Computed values

Within DFT-PBEsol, the band of the symmetric N-C stretch of CH3 bonded to N (mixed with the rock of CH3 bonded to N; 2 modes per cell) at the reacting site before the step O-H* + O-Hf(C5H5)(NMe2)2* → (O)2Hf(C5H5)(NMe2)* + HNMe2 (earlier: HfCp(NMe2)3 binds at O-H and loses NMe2 as HNMe2) on amorphous SiO2 with 4.1 OH/nm² (in-plane cell area of 1.5 nm²) (remark: such values missed their lab check in r2SCAN+rVV10; one small patch, and a learned potential made the glass) is found to have a harmonic wavenumber (intensity-weighted mean) of 941 cm-1.

The band of the rock of SiH3 bonded to Si (2 modes per cell) at the reacting site after the step SiH4(g) → SiH3* + H* (at two neighbouring top atoms (bare Si and bare Si)) on otherwise H-covered Si(111) (1.2 nm² cell) was studied in r2SCAN+rVV10 (remark: the product may have lower forms), where its harmonic wavenumber (intensity-weighted mean) equals 519 cm-1 and its harmonic wavenumber with D in place of H equals 422 cm-1.

Within rev-vdW-DF2, the band of the bend of OH bonded to two Hf (mixed with the Hf-O stretch of OH bonded to two Hf; the 4th highest in wavenumber of 5 such; one mode per cell) at the reacting site after the step O-H* + HfCl4 → O-HfCl3* + HCl on hydroxylated m-HfO2(-111) surface (OH coverage: 2.3 nm⁻² terminal, 2.3 nm⁻² bridging) (in-plane cell area of 1.3 nm²) (remark: such values missed their lab check in r2SCAN+rVV10; the product may have lower forms; less sure, as it couples to atoms that were held) is found to have a harmonic wavenumber of 592 cm-1.